First-principles data

When Ru1 Se8 Ta3 (Imm2) is calculated with r²SCAN+rVV10, the states at the Fermi level per eV per atom of its element (Ru 4d) is 0.61, the states at the Fermi level per eV per atom of its element (Ta 5d) is 0.62 and the states at the Fermi level per eV per atom of its element (Se 4p) is 0.12.
When As2 Ba1 Ir1 Ni1 (I-4m2) is calculated with r2SCAN meta-GGA, the states at the Fermi level per eV per atom of its element (Ba 5d) is 0.59, the states at the Fermi level per eV per atom of its element (Ni 3d) is 0.58, the states at the Fermi level per eV per atom of its element (Ir 5d) is 0.75, the states at the Fermi level per eV per atom of its element (As 4s) is 0.034 and the states at the Fermi level per eV per atom of its element (As 4p) is 0.45.
We ran r²SCAN+rVV10 on Ir1 Rh1 Sr2 (Cm) and found that its largest spin moment within a sphere is 0.62 μB.
When As2 Ba1 Rh1 (Cmcm) is calculated with r2SCAN meta-GGA, the energy of formation is -0.92 eV per atom.
We ran r2SCAN meta-GGA on N2 Ti1 Zr2 (C2/m) and found that its absorption of a small sphere in water (400 to 700 nm) is 17 μm²/μm³ and its absorption of a small sphere in water (700 to 1350 nm) is 5.3 μm²/μm³.
When Ni1 Rh1 Sn1 Ti1 (I-4m2) is calculated with r2SCAN meta-GGA, the resistivity times mean free path along worst axis is 97.7 ×10⁻¹⁶ Ω m² and the spin polarisation of current is -49 %.
When Cu2 F7 Sr1 Tl2 (I4/mmm) is calculated with r2SCAN meta-GGA, the site moments (Cu) is 0.42 μB.
We ran r2SCAN meta-GGA on As1 Rh5 Zr2 (Pbam) and found that its states at the Fermi level per eV per atom of its element (Zr 4d) is 0.011, its states at the Fermi level per eV per atom of its element (Rh 4d) is 0.065, its states at the Fermi level per eV per atom of its element (As 4s) is 0.002 and its states at the Fermi level per eV per atom of its element (As 4p) is 0.016.